Computed values

Calculations on Na2TcF6 (space group P-3m1) with WC (remark: doubtful: the average over energy may be far from the value at the Fermi level itself, and can even change the other way) yield a density of states within about 0.2 eV of the Fermi level of 1.610 states/eV per atom.